A surface Al atom (bonded to 5 O, and to N of the adsorbate; 1.9 Å below the adsorbate-free surface's top heavy atom) beside intact adsorbed HNMe2 on amorphous Al<sub>2</sub>O<sub>3</sub> surface at a coverage of 7.2 OH per nm² (coverage = 0.90/nm2) was studied in HSE06 ΔSCF on r²SCAN+rVV10 geometries (remark: one small patch, and a learned potential made the glass; the surface is metastable, as it has a lower form), where its core-level Al 2p3/2 binding-energy shift (relative to the substrate's own line) equals 0.55 eV.

the gas-phase dissociative electron attachment e⁻ + MgCpBr → MgCp + Br⁻ was studied in CCSD(T)//ωB97X-D3(BJ) (remark: not checked against measurements), where its thermochemical threshold energy at 0 K equals 1.00 eV.

Within transition-state theory on r²SCAN+rVV10, the reaction AlH3(NMe3) → AlH3* + NMe3 (AlH3(NMe3) = trihydrido(trimethylamine)aluminium) on amorphous Si<sub>3</sub>N<sub>4</sub> with 4.3×10¹⁴ cm⁻² NH<sub>2</sub> and 4.3×10¹⁴ cm⁻² NH (1.16 nm² slab cell, gas phase at 10 Pa) (remark: this method missed its lab check on sticking probabilities; its edge-sharing tetrahedra may be unusually reactive; one patch of a glass that a learned potential made; the saddle may be that of another motion; the slab has a lower form) is found to have a Arrhenius activation energy of the reaction from the adsorbed state (250 °C) of 0.41 eV, a log10 of the prefactor of the reaction from the adsorbed state in s⁻¹ (250 °C) of 13.8, a log10 of the rate constant of the reaction from the adsorbed state in s⁻¹ (250 °C) of 9.8, a log10 of the reverse rate constant in s⁻¹ (250 °C) of 10.4 and a log10 of the reaction probability per collision (250 °C) of 0.0.

Within optB86b-vdW, a 180°-twisted HfSe<sub>2</sub> bilayer shifted halfway from AbC AcB to AbC BaC stacking (with -2% biaxial strain applied, stacking notation starts at the bottom, capitals mark anions) (remark: not checked against measurements; rough, as the gap is nearly or fully closed; sensitive to the choice of valence shells) is found to have an energy relative to AbC AcB stacking of 12.57 meV per unit cell and an interlayer spacing between the facing atomic planes of 3.190 Å.

Within r²SCAN+rVV10, (0001)-oriented wurtzite-type Al<sub>0.75</sub>Sc<sub>0.25</sub>N between Ti-terminated TiB<sub>2</sub>(0001) electrodes at zero bias (8 cation planes thick, ordered alloy with zigzag chains of the rarer cation, AlB2-type TiB2 strained to fit the film, abrupt single-domain model, planes counted from the interface that the polarization points away from) (remark: not checked against measurements; the electrode is strained by up to 6.8%) is found to have a density of states at the Fermi level in cation plane 1 of 0.085 per eV per cation, a density of states at the Fermi level in cation plane 2 of 0.0058 per eV per cation, a density of states at the Fermi level in cation plane 3 of 0.0012 per eV per cation, a density of states at the Fermi level in cation plane 4 of 0.00015 per eV per cation, a density of states at the Fermi level in cation plane 5 of 0.00020 per eV per cation and a density of states at the Fermi level in cation plane 6 of 0.0011 per eV per cation.

the reaction Ru(chd)* → Ru(cyclo[CH2CHCHCHCHCH])* + H* on Al-terminated RuAl(100) (chd: 1,3-cyclohexadiene) was studied in harmonic transition-state theory on RPBE//rev-vdW-DF2 (remark: the barrier may be too low, as DFT didn't follow the whole path), where its log10 of the forward rate constant in s⁻¹ (200 °C) equals 8.4, its log10 of the forward rate constant in s⁻¹ (300 °C) equals 9.3, its log10 of the forward rate constant in s⁻¹ (400 °C) equals 9.8 and its log10 of the backward rate constant in s⁻¹ (300 °C, per site at unit coverages) equals 9.9.

The reaction Y* + 3 F* + C2H6(g) → Y vacancy + YF2(C2H5)(g) + HF(g) at a top Y atom (originally bonded to 8 F) on (010) facet of YF<sub>3</sub> (1.66 nm² supercell) was studied in r²SCAN+rVV10 (remark: this method missed its lab check on which materials etch), where its overall reaction energy per atom removed equals 9.25 eV.

Within rev-vdW-DF2//r²SCAN+rVV10, the reaction [C6H6N]* + MoOF4 → F* + [C6H6N]MoOF3* at a full inhibitor layer of aniline (bound by aniline → C6H6N* + ½ H2; 4.5 per nm²) on clean TiN(100) (surface cell area 1.78 nm²) (remark: not checked against measurements; in the adsorbed product the ligand only bridges to the surface; other bonds change too) is found to have a reaction energy (from the separated reactants to the adsorbed products) of -1.41 eV.

Within HISS, a +2 charged peroxide defect (self-trapped holes) in melt-quenched amorphous InGaZnO<sub>4</sub> (270 K/ps) (on atoms within a few Å of an O site at the top of the valence band, originally bonded to Zn at 1.84 Å, Ga at 1.89 Å, Zn at 1.92 Å) (remark: a learned potential made the glass; not checked against measurements, and a related check on crystals missed; a single hole may be bound too weakly; one site in one model) is found to have an effective correlation energy U of -0.05 eV.

Within transition-state theory on ωB97M-V//r²SCAN+rVV10, the reaction C3H9OSi* + H* → C3H10OSi at a full inhibitor layer of (dimethylamino)trimethylsilane (bound by SiMe3(NMe2) + H* → SiC3H9* + C2H7N; 3.0 per nm²) on monoclinic ZrO<sub>2</sub>(-111), hydroxylated (4.5 bridging OH per nm²) (surface cell area 1.33 nm²) (remark: r2SCAN+rVV10 missed its lab check on layers' densities and losses) is found to have a Arrhenius activation energy of the forward reaction (250 °C) of 0.61 eV, a log10 of the rate constant of the forward reaction in s⁻¹ (250 °C) of 6.3, a log10 of the reverse rate constant in s⁻¹ (250 °C) of 13.0, a Arrhenius activation energy of desorption of the gaseous product (250 °C) of 1.44 eV and a log10 of the rate constant of desorption of the gaseous product in s⁻¹ (250 °C) of 5.2.

Within ωB97M-V//ωB97X-D3(BJ), the gas-phase dissociation GeCl2(OtBu)⁻ → GeCl2⁻ + OtBu (remark: not checked against measurements) is found to have a dissociation energy at 0 K of 3.76 eV.

Within DFT (PBEsol), layered hexagonal (held flat) GaN with Y on 25% of the cation sites (stress-free, one quasi-random Ga36Y12N48 cell) (remark: not checked against measurements) is found to have an energy relative to the wurtzite phase of 283.6 meV per formula unit.

Within hybrid DFT (HSE06), Co on Mo's site in free-standing monolayer 2H-MoTe2 (remark: such values missed their lab check) is found to have a transition level above valence band (0/-1) of 0.93 eV, a transition level below conduction band (0/-1) of 0.64 eV and a transition level relative to the vacuum level (0/-1) of -4.29 eV.

Within scalar-relativistic LDA, an isolated F⁰–Sr⁰ atom pair (lowest electronic state obtained, classical binary collision, repulsive part of the potential only, energy in the centre-of-mass frame) (remark: not checked against measurements) is found to have a momentum-transfer cross section (at 100 eV) of 2.73 Å², a momentum-transfer cross section (at 300 eV) of 1.66 Å², a momentum-transfer cross section (at 1000 eV) of 0.821 Å² and a momentum-transfer cross section (at 3000 eV) of 0.368 Å².

Within rev-vdW-DF2, CH<sub>3</sub>CO on Ru(0001) is found to have a net Bader charge on the adsorbate of -0.36 e, a work function change on adsorption (one adsorbate per 1.02 nm²) of -0.42 eV and a highest harmonic wavenumber of the adsorbate of 3055 cm-1.

Within scalar-relativistic LDA, an isolated Li⁰–Zn⁰ atom pair (head-on approach along the lowest potential curve found, at the stated c.m. energy) (remark: not checked against measurements) is found to have a distance of closest approach (at 1 eV) of 1.853 Å, a distance of closest approach (at 3 eV) of 1.536 Å, a distance of closest approach (at 10 eV) of 1.168 Å, a distance of closest approach (at 30 eV) of 0.880 Å, a distance of closest approach (at 100 eV) of 0.633 Å and a distance of closest approach (at 300 eV) of 0.432 Å.

Within rev-vdW-DF2, an ordered monolayer of the phosphonic acid C18H39O3P (R-PO(OH)2 → RPO3H* + ½ H2, R = octadecyl) on bare Mo(110) substrate (coverage 4.09 molecules nm⁻², 2 per surface cell) (remark: not checked against measurements) is found to have a reaction energy per molecule (from the uncoated surface and the gas, negative if favourable) of -4.18 eV, a reaction energy per area (from the uncoated surface and the gas, negative if favourable) of -17.1 eV/nm² and a work function of the uncoated surface of 4.83 eV.

A surface Si atom (bonded to Cl and 3 Si; 3.2 Å below the adsorbate-free surface's top heavy atom) beside intact adsorbed RuO4 on 2×1-reconstructed Si(100) slab with both atoms of every dimer singly Cl-terminated (coverage = 0.85/nm2) was studied in r²SCAN+rVV10 (remark: at best metastable, as a reacted form is lower; a bond of the surface opens), where its bond length Si-Cl equals 2.11 Å, its shortest bond length Si-Si equals 2.33 Å and its longest bond length Si-Si equals 2.37 Å.

Within r²SCAN+rVV10, one Ar atom in amorphous SiO2 of ordinary density, built by bond switching (at one cell's lowest site, centred 3.12 Å from the nearest atom of the undisturbed glass, closest contact Ar to O 3.16 Å, at rest) (remark: the glass is a bond-switching model) is found to have a harmonic wavenumber of the guest with the glass held still (highest mode) of 100 cm-1, a harmonic wavenumber of the guest with the glass held still (2nd highest mode) of 80 cm-1 and a harmonic wavenumber of the guest with the glass held still (3rd highest mode) of 40 cm-1.

Within PBEsol on r²SCAN+rVV10 geometries, perovskite SrTiO<sub>3</sub> with 1 Ti replaced by Zr in a supercell of 4 formula units (coherently strained (110) film, biaxial ε<sub>∥</sub> = 0%, P1 symmetry, referred to pseudocubic axes with b ≥ a) (remark: not checked against measurements; for one orientation of the dopants) is found to have a mean Born effective charge of Sr along a of 2.51 e, a mean Born effective charge of Sr along b of 2.52 e, a mean Born effective charge of Sr along c of 2.58 e, a mean Born effective charge of Zr along a of 6.47 e, a mean Born effective charge of Zr along b of 6.47 e and a mean Born effective charge of Zr along c of 6.59 e.

Within rev-vdW-DF2, SiClOH on the Si-terminated (110) surface of Mo<sub>3</sub>Si is found to have a net Bader charge on the adsorbate of -0.21 e, a work function change on adsorption (one adsorbate per 1.35 nm²) of 0.07 eV and a highest harmonic wavenumber of the adsorbate of 3579 cm-1.

Within PBEsol (partly with r²SCAN force constants) + T-matrix and Boltzmann transport, C on Ga's site in zinc-blende GaAs in F-43m (charge -1, no free-carrier scattering, 1e20 defects/cm³) (remark: the same calculation in r2SCAN missed its lab check on dopants that give free carriers; the defect's scattering is probably a little low; from a small supercell, whose images affect the defect strongly; the force constants are rough) is found to have a mean phonon-defect scattering rate from the force-constant change alone (0.5 THz) of 0.070 ns⁻¹, a mean phonon-defect scattering rate from the force-constant change alone (1 THz) of 1.4 ns⁻¹, a mean phonon-defect scattering rate from the force-constant change alone (1.5 THz) of 13 ns⁻¹, a mean phonon-defect scattering rate from the force-constant change alone (2 THz) of 30 ns⁻¹, a mean phonon-defect scattering rate from the force-constant change alone (3 THz) of 20 ns⁻¹ and a mean phonon-defect scattering rate from the force-constant change alone (4 THz) of 21 ns⁻¹.

Within transition-state theory on rev-vdW-DF2//r²SCAN+rVV10, the reaction [C2H3O2]* + MoO2Cl2 → Cl* + [C2H3O2]MoO2Cl at a full inhibitor layer of acetic acid (bound by AcOH + OH* → C2H3O2* + H2O; 3.4 per nm²), less one molecule per cell, on amorphous WO<sub>3</sub> with 4.1 OH/nm² (model of the native oxide on W) (1.46 nm² slab cell, gas phase at 10 Pa) (remark: not checked against measurements; from a constrained structure, not a true saddle; one patch of a glass that a learned potential made; with estimated vibrations) is found to have a log10 of the net rate per site in s⁻¹, ignoring competing reactions (250 °C) of -14.3, a log10 of the net rate per site in s⁻¹, ignoring competing reactions (400 °C) of -11.2 and a log10 of the net rate per site in s⁻¹, ignoring competing reactions (550 °C) of -9.2.

Within a mean-field microkinetic model on RPBE//rev-vdW-DF2 (worse than guessing on published processes), thermal ALD of Al3Sc on Al/Sc-terminated Al3Sc(111) from ScCp2Cl, then Al(CH3)3, then H2 (doses: 10 Pa for 2 s then 100 Pa for 10 s then 100 Pa for 10 s, with 5 s purges) (remark: this model missed its lab check; the model has no sink for the precursor's carbon, so any that stays limits growth; saturation is unsure, as dense layers rebuild the surface; no growth of Al3Sc; that may be false, as this functional puts deposition too far uphill) is found to have a net Al growth per cycle (100 °C) of 0.00 atoms/nm² and a net Sc growth per cycle (100 °C) of 0.00 atoms/nm².